## orthorhombic Ra2PdO3 [Immm]
r2SCAN+rVV10 results
calculated least direct gap: 0.75 eV

## monoclinic Ca2BiScO6 [P2_1/c]
HSE06 results
calculated least direct gap: 3.88 eV

## monoclinic Sr5O2(AsO3)(AsO4) [P2_1]
HSE06 results
calculated least direct gap: 4.20 eV
density: 4.42 g/cm³
energy above competing phases: 45 meV/atom

## Sr4Bi2Te [I-42d]
HSE06 results
calculated least direct gap: 1.53 eV
calculated band gap with spin-orbit coupling: 1.03 eV